With r²SCAN, we obtain for gallium replacing silicon (GaSi) in NiSi in Pnma (MnP prototype, 96 atoms in the defect-free supercell) a maximum principal value of the elastic dipole P_ij of 3.3 eV.